Calculated properties

## hydroxylated α-cristobalite SiO2(101) (single silanols, 4.9 OH/nm²), band of the symmetric Si-C stretch of CH3 bonded to Si (mixed with the symmetric Si-O stretch of O bonded to two Si; motion of the slab's own bonds; one mode per cell) at the reacting site after the step O-H* + SiMe3Cl → O-SiMe2Cl* + CH4, 1.6 nm² supercell
rev-vdW-DF2 results
remark: the product may have lower forms
mean bond distance of the stretching bonds: 1.853 Å

## ferroelectric orthorhombic hafnium oxide, N-on-O substitution next to a Sr-on-Hf substitution, charge -1, at a 3-fold site of O, C1 symmetry, atom: the defect's N, with 1 O, 3 Hf and 1 Sr as neighbours
HSE06 at r2SCAN's lattice results
Einstein frequency along the stiffest axis (all other atoms fixed): 728 cm-1

## amorphous Ga-Zn oxide (Ga:Zn = 2:1), Zn atom (bonded to 4 O; 3.61 Å from the defect) at an O vacancy (charge 0; the missing O was bonded to 2 Ga and 1 Zn; nearest metals Ga at 1.7 Å, Zn at 1.7 Å, Ga at 2.4 Å, Ga at 3.2 Å and Ga at 3.5 Å)
r2SCAN results
remark: not checked against measurements; a learned potential made the glass; with the core hole its sign may differ
initial-state Zn 1s core-level shift (CLS) from the mean Zn binding energy in the defect-free film: -0.63 eV
Zn 1s BE shift (initial state only, same atom, defective minus pristine): -0.03 eV

## amorphous indium gallium oxide with an atomic In:Ga ratio of 1:1, In atom (with a share of the trapped electrons; neighbours O at 2.17, 2.18, 2.18 and 2.24 Å; nearest metal Ga at 3.09 Å; 1.96 Å from the defect) at an O vacancy (charge 0; the missing O was bonded to 3 In and 1 Ga; nearest metals Ga at 1.5 Å, In at 2.0 Å, In at 2.4 Å, In at 2.5 Å and Ga at 3.5 Å)
HSE06 on r2SCAN geometries results
remark: such values missed their lab check, which had only other elements; a learned potential made the glass
¹¹⁵In quadrupolar coupling constant C_Q: 334 MHz
asymmetry parameter of the nuclear quadrupole interaction: 0.11

## cubic ScAl (space group Pm-3m), Be diffusing by the vacancy mechanism, occupying the Al lattice site, associated with a missing Al atom
r2SCAN results
QTAIM charge of Be in the ground-state configuration: -1.20 e
local magnetic moment on Be in the most stable configuration: 0 μ_B
relaxation volume Ω_rel of the lowest-energy state: -10.0 Å3
shortest Be–Sc interatomic distance in the most stable configuration: 2.79 Å
shortest Be–Al interatomic distance in the most stable configuration: 3.36 Å

## Hf diffusion along the Σ11 (113)[1-10] symmetric tilt grain boundary in fcc Rh
RPBE results
remark: the same calculation in r2SCAN missed its lab check
Q ∥ [1-10] (incl. any defect formation): 2.26 eV
Q ∥ [33-2] (incl. any defect formation): 2.99 eV
activation energy in the easiest direction minus the bulk value: -1.02 eV
lowest grain-boundary diffusion activation energy relative to bulk, including the segregation energy: -1.25 eV

## monoclinic ZrO2(-111) hydroxylated to 4.5 bridged OH groups/nm², surface O atom (bonded to Zr, and to Zr of the adsorbate; accepting an H bond from O; 0.4 Å above the adsorbate-free surface's top heavy atom) beside the adsorbed product of the step O-Zr(NMe2)3* → O-Zr(NMe2)(NMeCH2)* + HNMe2 (earlier: Zr(NMe2)4 binds at O-H and loses NMe2 as HNMe2), adsorbed at an areal density of 0.75/nm²
r2SCAN+rVV10 results
remark: the product may have lower forms
oxygen–zirconium bond length: 2.07 Å
O–Zr bond length to the adsorbate: 1.93 Å
H-bond distance as acceptor, measured to the H on the donor O: 2.16 Å

## the reaction cyclo[C(CH3)(NCH3)N(CH3)SiH]* → SiHC(CH3)(NCH3)2* on Ni/Si-terminated NiSi(010) (axes b < a < c)
harmonic transition-state theory on RPBE//rev-vdW-DF2 results
decadic logarithm of the forward rate coefficient in s⁻¹ at 200 °C: 10.0
decadic logarithm of the forward rate coefficient in s⁻¹ at 300 °C: 10.5
decadic logarithm of the forward rate coefficient in s⁻¹ at 400 °C: 10.9
common logarithm of the rate constant of the back reaction in s⁻¹ at 300 °C: 9.0